Computed values

Task: estimate the HSE06 on r2SCAN+rVV10 geometries result for P21/c-phase HfO₂ with an uncompensated oxygen-vacancy concentration of 3.12% of oxygen sites (clamping: polar-phase (001) plane at -2% biaxial strain, orientation: lowest in energy for this phase, cell: Hf₃₂O₆₂) (remark: not checked against measurements).
Answer: highest occupied state relative to that of the polar Pca2_1 film (anion alignment) 0.45 eV and anion-aligned conduction band edge, with the polar Pca21 film's conduction band edge as zero 0.16 eV

Task: estimate the HSE06 on r2SCAN+rVV10 geometries result for the polar o-phase of ZrO₂ (Pca2₁) (on a (101) polar-phase template at -1% epitaxial strain, each phase in its own minimum-energy orientation) (remark: not checked against measurements).
Answer: highest occupied state relative to that of the polar Pca2_1 film (anion alignment) 0.00 eV and anion-aligned conduction band edge, with the polar Pca21 film's conduction band edge as zero 0.00 eV